Simulation summary

At the r2SCAN level, tetragonal P42/nmc Hf₀.₅Zr₀.₅O₂ with Y substituting 18.8% of the cation sites and charge-compensating vacancies on 4.69% of the O sites (zero pressure, one Hf₁₃Zr₁₃Y₆O₆₁ SQS) (remark: the tetragonal cell is distorted, and is tetragonal only on average; nearer to cubic than to tetragonal) shows a shortest edge of the pseudocubic cell of 5.139 Å, a middle edge of the pseudocubic cell of 5.149 Å and a longest edge of the pseudocubic cell of 5.150 Å.
At the DD-PBE0 on HSE06 geometries level, Co at the Hf position in baddeleyite-type HfO₂ (charge -2, spin 3/2, about C1 symmetry, nucleus: O with 2 Hf at 1.98 to 2.00 Å and 1 Co at 2.16 Å, 2.16 Å from the atom with the most spin) shows an isotropic ¹⁷O hyperfine coupling a of -10.2 MHz, an axial ¹⁷O hyperfine coupling b (A∥ = a + 2b) of -2.73 MHz, a quadrupole coupling eQVzz/h of ¹⁷O of -0.45 MHz and a net spin on the atom (in its Voronoi cell) of 0.041 electrons.
According to HSE06, interstitial vanadium (V, which isn't a vacancy) in diamond cubic Si in Fd-3m (charge 0, spin 5/2, about Td symmetry, nucleus: V with 10 Si at 2.49 to 2.73 Å, part of the defect and with the most spin) (remark: the ground state is unsure) has a net spin on the atom (in its Voronoi cell) of 2.945 electrons, a net s spin on the atom (in its PAW sphere) of 0.025 electrons, a net p spin on the atom (in its PAW sphere) of 0.029 electrons and a net d spin on the atom (in its PAW sphere) of 2.652 electrons.
At the HSE06 on r2SCAN geometries level, an In atom (neighbours O at 2.04, 2.06 and 2.12 Å; H at 2.29 Å; nearest metal In at 3.23 Å; 2.07 Å from the defect) with the most spin in its sphere at an O vacancy holding one H (charge 0; as H on metal; the missing O was bonded to 4 In; nearest metals In at 2.1 Å, In at 2.1 Å, In at 2.6 Å, In at 2.6 Å and In at 2.9 Å) in a-InGaZnO (In:Ga:Zn = 3:1:1) (remark: not checked against measurements; a learned potential made the glass; it may ionize in a larger cell; this method's Ga and In couplings were 30 to 70% too small in two measured radicals; the isotropic part lacks core polarization; this form is never the stable one in HSE06) shows an isotropic ¹¹⁵In hyperfine coupling of 4560 MHz, a principal ¹¹⁵In hyperfine value (smallest in size) of 4457 MHz, a principal ¹¹⁵In hyperfine value (middle in size) of 4462 MHz and a principal ¹¹⁵In hyperfine value (largest in size) of 4760 MHz.
At the r2SCAN-D4/SMD//B3LYP-D4 with no outer waters level, the complex formation equilibrium [Sc(H₂O)₇]³⁺ + C₃H₂O₄²⁻ ⇄ [Sc(C₃H₂O₄)(H₂O)₄]⁺ + 3 H₂O in aqueous medium (ligand, in any protonation state: malonate) (remark: the same calculation in ωB97M-V/SMD missed its lab check; the method's mean absolute error on like measurements is 8.8 log units) shows a log10 of the binding constant at 25 °C of 22.7.
At the RPBE level, Cu_4 cluster on the clean ZrN(100) surface (unreacted with the surface) (remark: the same calculation in r2SCAN+rVV10 missed its lab check; the program warned about an electronic state; the flat form isn't level) shows an energy of the heaped or upright form less the flat-lying form of 0.51 eV.
According to r2SCAN+rVV10//rev-vdW-DF2, SiH₂N(CH₃)₂* decomposition to N(CH₃)₂* + SiH₂* on an Si-terminated PtSi(011) slab with axes labelled so that b < a < c (remark: not checked against measurements) has a reaction energy (each species adsorbed separately) of 0.06 eV.
At the PBEsol ΔSCF on r2SCAN+rVV10 geometries level, a surface Ir atom (bonded to 9 Ir, and to N of the adsorbate; 1.2 Å below the adsorbate-free surface's top heavy atom) beside intact adsorbed N2H4 on Ir(111) with a quarter monolayer of O adsorbed at fcc hollows in a (2×2) pattern (surface coverage 0.98 nm⁻²) shows a core-level Ir 4f7/2 binding energy (from the Fermi level, calibrated to one measured line) of 60.55 eV and a core-level Ir 4f7/2 binding-energy shift (relative to the substrate's own line) of -0.26 eV.
According to r2SCAN, an O atom (bonded to 2 In and 1 Ga; 2.98 Å from the defect) at interstitial H (charge +1; as a hydroxyl; nearest metals Ga at 2.5 Å, In at 2.6 Å, In at 2.6 Å, In at 2.9 Å and In at 2.9 Å) in amorphous indium-gallium oxide (1:2 In:Ga) (remark: not checked against measurements; a learned potential made the glass; includes a lasting rearrangement of the glass; without the cell's charged background, about 0.2 eV higher per unit of positive charge; with the core hole its sign may differ) has an initial-state O 1s binding-energy shift (relative to its element's mean in the defect-free film) of -0.23 eV and an initial-state O 1s binding-energy shift (relative to the same atom without the defect) of 0.03 eV.
According to rev-vdW-DF2, CH₃C(O)NCH on Co(0001) (remark: this method missed its lab check) has a formation energy (against CH4(g), NH3(g), H2O(g) and H2(g)) of 3.22 eV.
At the a collision-limit estimate on r2SCAN-D4//PBE0-D3(BJ) level, the gas-phase reaction SnCl3(OiPr) → SnCl3 + OiPr (remark: not checked against measurements) shows a log10 of an upper bound on the high-pressure rate constant in s⁻¹ (200 °C) of -12.0, a log10 of an upper bound on the high-pressure rate constant in s⁻¹ (300 °C) of -6.5 and a log10 of an upper bound on the high-pressure rate constant in s⁻¹ (400 °C) of -2.6.
According to transition-state theory on rev-vdW-DF2//r2SCAN+rVV10, the reaction C6H15O3Si* + H2 → Si(nPr)(OMe)3 + H* at a full inhibitor layer of trimethoxy(propyl)silane (bound by Si(nPr)(OMe)3 → SiC6H15O3* + ½ H2; 1.9 per nm²) on pristine Ru(0001) (A = 1.57 nm², P = 10 Pa) (remark: r2SCAN+rVV10 missed its lab check on layers' densities and losses; the reference surface relaxed to a lower form) has a Arrhenius activation energy of desorption of the gaseous product (250 °C) of 0.90 eV and a log10 of the rate constant of desorption of the gaseous product in s⁻¹ (250 °C) of 11.1.
At the rev-vdW-DF2 level, the reaction Ta(N(CH3)2)2* + H* → Ta(N(CH3)2)* + HN(CH3)2* on Si-terminated TaSi2(10-12) (remark: this method missed its lab check) shows an activation barrier from the separately adsorbed reactants of 1.28 eV.
At the RPBE on rescaled rev-vdW-DF2 geometries level, Ni/Si-terminated NiSi(010) with one Ni atom 5.0 Å below the surface replaced by B (cell edges b₀ < a₀ < c₀) (remark: the same calculation in rev-vdW-DF2 missed its lab check on pure metals) shows a substitution energy (B taken from gaseous BH3 minus 3/2 H2, Ni returned to ferromagnetic solid Ni) of 2.00 eV.
At the r2SCAN + spin-orbit coupling + Boltzmann transport level, the Li-Ag-In compound Li₂AgIn in F4̄3m (remark: the same calculation in r2SCAN missed its lab check) shows a phonon-limited resistivity at 295 K of 8.02 μΩ cm, a phonon-limited resistivity at 373 K of 10.3 μΩ cm and a phonon-limited resistivity at 673 K of 19.1 μΩ cm.
At the transition-state theory on r2SCAN+rVV10 level, the reaction Ge2H6(g) → GeH3* + GeH3* (dissociative adsorption) at two bonded surface atoms (bare Ge and bare Ge) on otherwise H-terminated Si(110) (surface supercell of 1.25 nm²) (remark: this method missed its lab check on barriers) shows a log10 of the rate constant of crossing the barrier in s⁻¹ (from the adsorbed state, 800 °C) of 9.1 and a log10 of the rate constant of crossing the barrier in s⁻¹ (from the adsorbed state, 1000 °C) of 9.6.
According to PBE0-D3(BJ)/SMD//B3LYP-D4, aqueous-phase scission of the zirconium–oxygen bond in Zr(OH)₃-OZr(OH)₃ (a molecular model for ZrO₂) by HCl (via initial addition of the incoming ligand to the metal, 1 M etchant as a preformed complex, 3 added explicit waters) (remark: this method missed its lab check; the metal has fewer neighbors than in many solids, so may react far more easily than its film; the metal may hold too few waters; ωB97M-V's barriers on metals are below measured ones; forms with a further bridge, which can be much lower, were left out) has a Gibbs energy barrier at 25 °C (largest rise from the reactants or any minimum reached first) of 40.9 kJ/mol and a log10 of the Eyring rate per bond in s⁻¹ (25 °C, 1 mol/L of preassociated etchant) of 5.6.
According to binary-encounter-Bethe (BEB) theory on Hartree-Fock orbitals with an ωB97M-V threshold, gaseous NbCl2 (name: niobium dichloride) (remark: not checked against measurements; Hartree-Fock's electronic state may differ from DFT's) has a peak total electron-impact ionization cross section of 11.0 Å² and an electron energy at the peak of the ionization cross section of 68 eV.
At the r2SCAN ΔSCF level, an Al atom (bonded to 6 O at 1.88 to 2.02 Å; 3.0 Å into the amorphous Al2O3 from the electrode's outer plane) in a stack of Mo(110)/amorphous Al₂O₃/Mo(110) with an excess of 6.2 O atoms nm⁻² (remark: atoms' shifts narrowly missed their lab check; one small model of the interface; the stack has a lower, rebuilt form; the oxide's binding energies are probably too high) shows a core-level Al 2p binding energy (from the Fermi level, calibrated to one measured line) of 75.29 eV.
According to collision-limit rate theory on PW6B95-D3(BJ)//ωB97X-D3(BJ), the gas-phase ligand-exchange reaction TaF₅ + AlCl₃ → TaClF₄ + AlCl₂F (remark: not checked against measurements; no saddle was found, and the real rate may be far lower; the pair may be trapped as a complex) has a log10 of an upper bound on the rate constant in cm³ molecule⁻¹ s⁻¹ (100 °C, high-pressure limit) of -9.8, a log10 of an upper bound on the rate constant in cm³ molecule⁻¹ s⁻¹ (200 °C, high-pressure limit) of -9.7, a log10 of an upper bound on the rate constant in cm³ molecule⁻¹ s⁻¹ (300 °C, high-pressure limit) of -9.7 and a log10 of an upper bound on the rate constant in cm³ molecule⁻¹ s⁻¹ (400 °C, high-pressure limit) of -9.6.
According to r2SCAN-D4//ωB97X-D3(BJ), the Cl-loss channel forming NiH⁻ in DEA to gaseous NiHCl (remark: not checked against measurements; a ground state's spin is unsure) has a thermochemical threshold energy at 0 K of 3.09 eV.
According to r2SCAN, an O atom (bonded to 1 In and 2 Ga; 3.06 Å from the defect) at an O vacancy (charge +2; the missing O was bonded to 2 Ga and 1 Zn; nearest metals Zn at 1.6 Å, Ga at 2.4 Å, Ga at 2.7 Å, Zn at 3.5 Å and Ga at 3.5 Å) in amorphous In-Ga-Zn oxide (In:Ga:Zn = 2:3:1) (remark: such values missed their lab check; a learned potential made the glass; the sign means little, as η is near 1) has a quadrupole coupling C_Q of ¹⁷O of 4.74 MHz and a field-gradient asymmetry η of 0.99.
According to LAK on r2SCAN geometries, an O atom (bonded to 2 In, 1 Ga and 1 Zn; 3.43 Å from the defect) at an O vacancy holding two H (charge +2; as one H on metal and a hydroxyl; the missing O was bonded to 1 In, 1 Ga and 1 Zn; nearest metals Zn at 1.9 Å, Ga at 2.0 Å, In at 2.5 Å, Ga at 2.7 Å and Ga at 3.1 Å) in InGaZnO₄ in the amorphous state (remark: such values missed their lab check; a learned potential made the glass) has a quadrupole coupling C_Q of ¹⁷O of 0.27 MHz.
According to ωB97M-V//ωB97X-D3(BJ), gaseous RhF(NH2)⁻ (anion of: amidofluororhodium) has a ground-state spin multiplicity of 3.
According to r2SCAN + dilute-defect thermodynamics with r2SCAN vibrations, Si vacancy in LaSi2 in I41/amd (remark: this method missed its lab check on diffusion in compounds) has a log10 of the equilibrium concentration per lattice site at 400 °C (stoichiometric crystal) of -5.8, a log10 of the equilibrium concentration per lattice site at 400 °C (0.2 at.% excess La) of -2.2 and a log10 of the equilibrium concentration per lattice site at 400 °C (0.2 at.% excess Si) of -7.6.
At the PBEsol level, the rutile polymorph of TiO₂ ((001) film, 25% of the mismatch with IrO₂ accommodated elastically, space group P42/mnm) (remark: not checked against measurements) shows a lowest zone-center optical phonon (24-atom cell, no LO-TO splitting) of 25 cm-1 and a highest zone-center optical phonon (24-atom cell, no LO-TO splitting) of 806 cm-1.
According to r2SCAN with half a core hole, an O atom (neighbours Ga at 1.87 Å (which has 4 O), Ga at 1.91 Å (4 O), Ga at 1.91 Å (4 O)) in a-InGaZnO (In:Ga:Zn = 1:3:6) (undefected host, quenched structure no. 3, broadening width 1 eV, energies corrected to reproduce the experimental peak in ZnO) (remark: not checked against measurements; a learned potential made the glass) has a peak cross-section of the O K-edge absorption (1st of 3 peaks) of 1.18 Mb, a peak cross-section of the O K-edge absorption (2nd of 3 peaks) of 1.40 Mb and a peak cross-section of the O K-edge absorption (3rd of 3 peaks) of 0.51 Mb.
According to PBEsol, B2 AlSc (cell and coordinates from the r²SCAN meta-GGA) has a product ρλ of resistivity and mean free path (constant mean free path) of 19.7 ×10⁻¹⁶ Ω m².
At the r2SCAN level, H_O in a-InZnO (In:Zn = 1:3) (charge state -1, H bonded to two Zn atoms (1.70 and 1.89 Å), closest O 2.78 Å away from H) (remark: a learned potential made the glass; this method's wavenumbers just missed their lab check) shows a highest harmonic wavenumber of H of 1301 cm-1 and a Bader charge of H of -0.48 e.
According to r2SCAN+rVV10, the reaction N-Ta(NMe2)4* + NH3 → N-Ta(NH2)(NMe2)3* + HNMe2 (co-reactant's ligand exchange; following N-H* + Ta(NMe2)5 → N-Ta(NMe2)4* + HNMe2; the grafted Ta is bonded to one NH of the surface) on NH₂/NH-terminated β-Si₃N₄(0001) (6.0 NH₂ nm⁻², 6.0 NH nm⁻²) (surface supercell of 1.50 nm²) (remark: not checked against measurements) has an adsorption energy before reaction (negative if bound) of -0.35 eV, a reaction energy (from the separated reactants to the separated products) of -0.12 eV, a reaction energy (from the separated reactants to the separated products, at the best site found) of -0.22 eV, a reaction energy (from the separated reactants to the adsorbed products, before desorption) of -0.29 eV and a desorption energy of the gaseous product of 0.17 eV.
According to HSE06, gadolinium–scandium co-doped tetragonal Hf₀.₅Zr₀.₅O₂ (P42/nmc), on 3.12% and 3.12% of cation sites respectively, with 1.56% of O sites vacant as compensation (zero pressure, one Hf₁₅Zr₁₅GdScO₆₃ SQS) (remark: the same calculation in r2SCAN+rVV10 missed its lab check; the tetragonal cell is distorted, and is tetragonal only on average; functionals disagree widely) has a mean static permittivity (at fixed strain) of 33.8, a lowest principal static permittivity (at fixed strain) of 19.6, a middle principal static permittivity (at fixed strain) of 35.0 and a highest principal static permittivity (at fixed strain) of 46.7.
At the r2SCAN + spin-orbit coupling + Boltzmann transport level, B33 AlZr (remark: the same calculation in r2SCAN missed its lab check) shows a phonon-limited resistivity at 295 K (along a) of 18.1 μΩ cm, a phonon-limited resistivity at 295 K (along b) of 46.4 μΩ cm, a phonon-limited resistivity at 295 K (along c) of 39.9 μΩ cm and a phonon-limited resistivity at 295 K (averaged over directions) of 29.4 μΩ cm.